First-principles data

formula & symmetry & system & method & remark & result \\
\hline
diamond cubic elemental silicon & - & interstitial Rh atom (Rh$_\text{i}$), charge 0, spin 1/2, about C2v symmetry, nucleus: Si with 4 Si at 2.32 to 2.40 Å and 1 Rh at 2.41 Å, 2.41 Å from the atom with the most spin, mean of 2 alike & r2SCAN on HSE06 geometries & sensitive to the k-mesh & Voronoi spin population of the atom 0.062 electrons \\
monoclinic hafnium(IV) oxide & No. 14 & defect pair of an interstitial F atom and an interstitial H atom (F$_\text{i}$–H$_\text{i}$), charge +1, spin 1/2, about C1 symmetry, nucleus: Hf with 7 O at 2.07 to 2.20 Å, 2.17 Å from the atom with the most spin & HSE06 & - & Voronoi spin population of the atom -0.016 electrons; s contribution to the site's PAW-sphere spin magnetisation -0.001 electrons; net p-electron spin within the atom's projector augmented-wave sphere -0.001 electrons; d contribution to the site's PAW-sphere spin magnetisation -0.015 electrons \\
4H-carborundum & - & defect pair of a N atom occupying a C lattice site and an interstitial H atom (N$_\text{C}$–H$_\text{i}$), 4H polytype, charge +1, spin 1/2, on the quasi-cubic site of C, about Cs symmetry, nucleus: Si with 4 C at 1.88 to 1.90 Å, 3.94 Å from the atom with the most spin, mean of 2 alike & PBEsol on HSE06 geometries & this charge is never the stable one & Voronoi spin population of the atom 0.021 electrons \\
α-quartz silicon(IV) oxide & No. 154 & defect pair of a C atom occupying an O lattice site and a C atom occupying an O lattice site (CO–CO), charge +1, spin 1/2, about C1 symmetry, nucleus: Si with 3 O at 1.59 to 1.60 Å and 1 C at 1.88 Å, 3.08 Å from the atom with the most spin & PBEsol on HSE06 geometries & this charge is never the stable one & Voronoi spin population of the atom 0.041 electrons \\